Crystal & Space group & System & Method & Remark & Result & experiment \\
\hline
infinite-layer SrFeO2 & P4/mmm, #123 & phosphorus at the oxygen position, 25% P-doped & DFT-LDA & - & near-Fermi-level density of states (DOS, window half-width ≈ 0.4 eV) 0.690 states/eV per atom; degree of spin polarisation around EF -45.96 %; cell spin magnetic moment 5.502 μ_B; highest spin moment of any atom 2.449 μ_B & - \\
(11-20)-oriented wurtzite indium antimonide surface & P6_3mc, #186 & 9.4 Å slab & PW91 & - & electron affinity χ 3.6 eV & InSb (F-43m): electron affinity = 4.59 eV (300 K) \\
MgScPtSi & P63mc & (10-10) surface, 11.2 Å film & DFT (PBEsol) & - & near-Fermi-level density of states (DOS, window half-width ≈ 0.2 eV) 0.377 states/eV per atom & - \\
triclinic SnSiGeO6 & P1, #1 & - & DFT (PBE) & - & vt (polycrystal) 2.295 km/s; Debye temperature derived from elastic moduli 305.2 K & - \\
(001)-oriented monoclinic CoPtAl2 surface & P2_1, #4 & 9.4 Å slab & DFT (PBEsol) & - & γ_surf 2.4 J m-2 & - \\
cubic PbF2 (lead(II) fluoride) & Fm-3m, #225 & sulfur at the fluorine position, substituted fraction x = 1/16 & DFT (PBEsol) & - & cell spin magnetic moment 1 μ_B; highest spin moment of any atom 0.414 μ_B & - \\
(110)-oriented bcc indium surface & - & 8.1 Å slab & PBE+D3 & doubtful: it includes the strain energy of another functional's geometry & γ_surf 0.4 J m-2 & In (I4/mmm): mean surface energy = 0.63 J/m² (generally measured just below the melting point) \\
trigonal In3AlGa2N6 & P31m, #157 & - & PET-OMat-S (machine-learned potential) & - & K0 139 GPa & - \\